Simulation summary

With r²SCAN, we obtain for Er2Ni2Sn [P4/mbm] an average net Bader charge per Er atom of 1.47 e, an average net Bader charge per Ni atom of -1.06 e and an average net Bader charge per Sn atom of -0.82 e.
With r²SCAN, we obtain for tetragonal tungsten bronze Ba3TiTa4O15 [P4/mbm, no. 127] an average net Bader charge per Ba atom of 1.63 e, an average net Bader charge per Ti atom of 2.38 e, an average net Bader charge per Ta atom of 3.04 e and an average net Bader charge per O atom of -1.30 e.
With r2SCAN+rVV10, we obtain for Ca2IrB [R3m] an average net Bader charge per Ir atom of -1.66 e and an average net Bader charge per B atom of -0.09 e.
With r²SCAN, we obtain for SrCaCl2F2 [P4/nmm] an average net Bader charge per Sr atom of 1.67 e, an average net Bader charge per Ca atom of 1.68 e, an average net Bader charge per Cl atom of -0.82 e and an average net Bader charge per F atom of -0.86 e.
Calculations on PoAt2Br6 [C2/c, no. 15] with r2SCAN+rVV10 yield an average net Bader charge per Po atom of 1.61 e, an average net Bader charge per At atom of 0.34 e and an average net Bader charge per Br atom of -0.38 e.
With r²SCAN, we obtain for BaP3 [C2/m, no. 12] an average net Bader charge per Ba atom of 1.37 e and an average net Bader charge per P atom of -0.46 e.
With r²SCAN, we obtain for Sm2SCl4 [C2/c, no. 15] an average net Bader charge per Sm atom of 2.10 e, an average net Bader charge per S atom of -1.23 e and an average net Bader charge per Cl atom of -0.74 e.
Calculations on Tl2U2SnSe6 [C2/m, no. 12] with r2SCAN+rVV10 yield an average net Bader charge per Tl atom of 0.58 e, an average net Bader charge per U atom of 1.93 e, an average net Bader charge per Sn atom of 0.95 e and an average net Bader charge per Se atom of -1.00 e.
With r2SCAN+rVV10, we obtain for C5H5O3N [P-1, no. 2] an average net Bader charge per C atom of 0.55 e, an average net Bader charge per H atom of 0.21 e, an average net Bader charge per O atom of -1.08 e and an average net Bader charge per N atom of -0.55 e.
With r²SCAN, we obtain for Ca2Ni5Zn5 [Pmmm] an average net Bader charge per Ca atom of 1.37 e, an average net Bader charge per Ni atom of -0.44 e and an average net Bader charge per Zn atom of -0.11 e.
With r²SCAN, we obtain for Sc2IrGe3 [Cm] an average net Bader charge per Sc atom of 1.55 e, an average net Bader charge per Ir atom of -1.66 e and an average net Bader charge per Ge atom of -0.48 e.
With r²SCAN, we obtain for Y2IrSi2 [C2/m, no. 12] an average net Bader charge per Y atom of 1.58 e, an average net Bader charge per Ir atom of -1.83 e and an average net Bader charge per Si atom of -0.66 e.
Calculations on SbTeI [C2/m] with r2SCAN+rVV10 yield an average net Bader charge per Sb atom of 0.72 e, an average net Bader charge per Te atom of -0.27 e and an average net Bader charge per I atom of -0.45 e.
Calculations on Y6CoIn2 [Fm-3m, no. 225] with r²SCAN yield an average net Bader charge per Y atom of 1.17 e, an average net Bader charge per Co atom of -2.37 e and an average net Bader charge per In atom of -2.22 e.
Calculations on Ti2NiPdSn2 [Pm, no. 6] with r²SCAN yield an average net Bader charge per Ti atom of 1.43 e, an average net Bader charge per Ni atom of -1.13 e, an average net Bader charge per Pd atom of -1.47 e and an average net Bader charge per Sn atom of -0.13 e.
Calculations on ordered Mg3In0.5Ga0.5 [P4/mmm, no. 123] with r²SCAN yield an average net Bader charge per Mg atom of 1.13 e, an average net Bader charge per In atom of -3.20 e and an average net Bader charge per Ga atom of -3.57 e.
With r2SCAN+rVV10, we obtain for RbCuIrBr6 [C2, no. 5] an average net Bader charge per Rb atom of 0.86 e, an average net Bader charge per Cu atom of 0.83 e, an average net Bader charge per Ir atom of 0.74 e and an average net Bader charge per Br atom of -0.41 e.
Calculations on TiNbMoPd [P4mm, no. 99] with r²SCAN yield an average net Bader charge per Ti atom of 1.27 e, an average net Bader charge per Nb atom of 0.78 e, an average net Bader charge per Mo atom of -0.79 e and an average net Bader charge per Pd atom of -1.26 e.
Calculations on Y2MgBi [P4/mmm, no. 123] with r2SCAN+rVV10 yield an average net Bader charge per Y atom of 1.14 e, an average net Bader charge per Mg atom of -0.38 e and an average net Bader charge per Bi atom of -1.90 e.
Calculations on BiNb4Se8 [Imm2, no. 44] with r²SCAN yield an average net Bader charge per Bi atom of 1.01 e, an average net Bader charge per Nb atom of 1.40 e and an average net Bader charge per Se atom of -0.83 e.
With r2SCAN+rVV10, we obtain for C14H14B2N2O12Pt [P-1] an average net Bader charge per N atom of -1.38 e, an average net Bader charge per H atom of 0.34 e, an average net Bader charge per Pt atom of 0.94 e, an average net Bader charge per B atom of 2.31 e, an average net Bader charge per C atom of 0.55 e and an average net Bader charge per O atom of -1.27 e.
With r2SCAN+rVV10, we obtain for C6H2ClLi2N9 [P1, no. 1] an average net Bader charge per Li atom of 0.90 e, an average net Bader charge per C atom of 1.66 e, an average net Bader charge per N atom of -1.31 e, an average net Bader charge per H atom of 0.45 e and an average net Bader charge per Cl atom of -0.87 e.
Calculations on BaCuZn2 [R3m, no. 160] with r²SCAN yield an average net Bader charge per Ba atom of 1.14 e, an average net Bader charge per Cu atom of -0.52 e and an average net Bader charge per Zn atom of -0.31 e.
Calculations on La8Ir3AuTe4 [R-3m] with r2SCAN+rVV10 yield an average net Bader charge per La atom of 1.53 e, an average net Bader charge per Ir atom of -1.88 e, an average net Bader charge per Au atom of -1.48 e and an average net Bader charge per Te atom of -1.27 e.
With r2SCAN+U, we obtain for Ni5(PO4)4 [P-1, no. 2] an average net Bader charge per Ni atom of 1.47 e, an average net Bader charge per P atom of 3.88 e and an average net Bader charge per O atom of -1.43 e.
Calculations on Ba5SrCa5 [P-6m2] with r²SCAN yield an average net Bader charge per Ba atom of 0.62 e, an average net Bader charge per Sr atom of -0.35 e and an average net Bader charge per Ca atom of -0.51 e.
With r²SCAN, we obtain for CuZr2Se4 [Fd-3m, no. 227] an average net Bader charge per Cu atom of 0.48 e, an average net Bader charge per Zr atom of 1.93 e and an average net Bader charge per Se atom of -1.09 e.
Calculations on LaNiGa2 [Cmmm, no. 65] with r²SCAN yield an average net Bader charge per La atom of 1.48 e, an average net Bader charge per Ni atom of -0.64 e and an average net Bader charge per Ga atom of -0.42 e.
With r²SCAN, we obtain for Sc9In2Al [P4/mmm] an average net Bader charge per In atom of -2.42 e and an average net Bader charge per Al atom of -2.40 e.
With r²SCAN, we obtain for VPd3Au2 [C2/m, no. 12] an average net Bader charge per V atom of 1.13 e, an average net Bader charge per Pd atom of -0.22 e and an average net Bader charge per Au atom of -0.24 e.
Calculations on ordered Cs0.5Na0.5BF4 [R-3, no. 148] with r²SCAN yield an average net Bader charge per Cs atom of 0.96 e, an average net Bader charge per Na atom of 0.92 e, an average net Bader charge per B atom of 2.52 e and an average net Bader charge per F atom of -0.86 e.
Calculations on Ni3Pt4Sb [I4/mmm, no. 139] with r²SCAN yield an average net Bader charge per Ni atom of 0.38 e, an average net Bader charge per Pt atom of -0.50 e and an average net Bader charge per Sb atom of 0.87 e.